Compound & Space group & Method & Formation enthalpy [eV per atom] \\
\hline
FeSb$_{2}$O$_{4}$ & P4$_{2}$/mbc, no. 135 & optB88-vdW & -1.35 \\